Calculated properties

intermetallic Pt3Zn3Al2 [Pm], point defect Pb_Al (12-fold site), on 1 of 8 sublattice sites / r²SCAN / density of electronic states g(E) within roughly 0.4 eV on either side of the Fermi level 0.277 states/eV per atom
cobalt nickel silicide CoNi4Si10 [I4/mmm], point defect As_Si (site 3 of 3), 10% As doping / PBE / density of electronic states g(E) within roughly 0.4 eV on either side of the Fermi level 0.319 states/eV per atom
SRO (SrRuO3) [Cmcm], point defect V_O× (4-fold site), 30-atom supercell / PBE / density of electronic states g(E) within roughly 0.4 eV on either side of the Fermi level 0.691 states/eV per atom
GeSi2C2Sn [P3m1], point defect V_Ge× (site 2 of 2), 48-atom supercell / PBE / density of electronic states g(E) within roughly 0.4 eV on either side of the Fermi level 0.092 states/eV per atom
tungsten mononitride (WN) [P6_3/mmc] / PBEsol / density of electronic states g(E) within roughly 0.4 eV on either side of the Fermi level 0.406 states/eV per atom
lithium platinum osmium oxide Li2PtOsO6 [R-3], point defect Ta_Os, on 1 of 4 sublattice sites / PBE / density of electronic states g(E) within roughly 0.4 eV on either side of the Fermi level 0.370 states/eV per atom
Sn3SiGe4 [P3m1] / optB88-vdW / density of electronic states g(E) within roughly 0.4 eV on either side of the Fermi level 0.086 states/eV per atom
intermetallic CoPtNi [P4/nmm], point defect Pd_Pt, 25% Pd doping / optB86b-vdW / density of electronic states g(E) within roughly 0.4 eV on either side of the Fermi level 1.293 states/eV per atom / electron spin polarization in an energy window around EF -52.76 % / net spin magnetic moment per cell 10.55 Bohr magnetons / largest single-site spin moment (m_max) 1.757 Bohr magnetons
vanadium aluminum carbide MAX phase [P6_3/mmc], point defect Vac_V×, 32-atom supercell / revTPSS / density of electronic states g(E) within roughly 0.4 eV on either side of the Fermi level 0.544 states/eV per atom
hafnium tantalum niobium boride Hf2TaNbB8 [Pmmm] / revTPSS / density of electronic states g(E) within roughly 0.4 eV on either side of the Fermi level 0.229 states/eV per atom
zirconium vanadium nitride ZrVN2 [P-3m1], point defect C_i×, biaxial ε∥ = -4.5%, (0001) plane in the ordered lattice's basis, cell size 36 atoms / r2SCAN+SOC / density of electronic states g(E) within roughly 0.4 eV on either side of the Fermi level 0.474 states/eV per atom
nisbite (nickel diantimonide), point defect V_Sb×, 24-atom supercell / PBE / density of electronic states g(E) within roughly 0.4 eV on either side of the Fermi level 0.499 states/eV per atom
ordered Hf0.25Zr0.75C [Pm-3m], point defect Ti_Zr, on 1 of 12 sublattice sites / r2SCAN+SOC / density of electronic states g(E) within roughly 0.4 eV on either side of the Fermi level 0.131 states/eV per atom
ZrPtSe3Te [P3m1] / r2SCAN+rVV10 / density of electronic states g(E) within roughly 0.4 eV on either side of the Fermi level 0.191 states/eV per atom
ZrNiGeSi [Pm] / r²SCAN / density of electronic states g(E) within roughly 0.4 eV on either side of the Fermi level 0.488 states/eV per atom
ordered Hf0.5Zr0.5N [P-6m2], point defect O_N, on 1 of 18 sublattice sites / PBE / density of electronic states g(E) within roughly 0.4 eV on either side of the Fermi level 0.266 states/eV per atom